Crystal, Theory, Remark, Reaction enthalpy at 298 K [kJ/mol]
MoO(CH3O)Cl3 + CH3OH → MoO(CH3O)2Cl2 + HCl (gas-phase protonolysis), PW6B95-D3(BJ)//ωB97X-D3(BJ), the same calculation in ωB97M-V missed its lab check on transition metals' reaction enthalpies, -25.5